crystal & system & functional & remark & stable charge across the gap of Si0.5Ge0.5 [e] \\
\hline
a regular Si-Si bond with added 2 F near the interface of SiO2 on relaxed Si0.5Ge0.5(001) & 0.7 Å into the Si0.5Ge0.5 from interface 2 & TASK & one site in one model; shallow levels aren't counted & 0.00 \\
Ge vacancy with added 4 H near the interface of pseudomorphic Si0.5Ge0.5 on Si(001) & distance from interface 1 into the Si₀.₅Ge₀.₅: 3.5 Å & DFT-HSE06 & one site in one model; shallow levels aren't counted & 0.00 \\